Calculated properties

amorphous SiO2 surface with an OH density of 4.1 nm⁻², bis(cyclopentadienyl)ruthenium adsorbed on a full inhibitor layer of bis(dimethylamino)dimethylsilane (bound by SiMe2(NMe2)2 + H* → SiC4H12N* + C2H7N; 2.1 per nm²), less one molecule per cell,, cell footprint 1.45 nm²
functional: transition-state theory on ωB97M-V//r2SCAN+rVV10
remark: not checked against measurements; one patch of a glass that a learned potential made; the reference layer relaxed to a lower form; the slab has a lower form; with estimated vibrations
activation energy for molecular desorption from the Arrhenius equation at 250 °C: 0.70 eV
log10 of the first-order rate constant for molecular desorption in s⁻¹ at 150 °C: 7.9
log10 of the first-order rate constant for molecular desorption in s⁻¹ at 250 °C: 9.6
log10 of the first-order rate constant for molecular desorption in s⁻¹ at 350 °C: 10.6

amorphous InGaZnO4 (cooled at 270 K/ps), Ga atom (bonded to 4 O; 2.83 Å from the defect) at an O vacancy holding one H (charge +1; as H on metal; the missing O was bonded to 2 In and 2 Zn; nearest metals Zn at 1.8 Å, Zn at 1.8 Å, In at 2.6 Å, In at 2.7 Å and Ga at 2.8 Å)
functional: LAK on r2SCAN geometries
remark: such values missed their lab check; a learned potential made the glass
nuclear quadrupole coupling constant C_Q of ⁷¹Ga: -17.0 MHz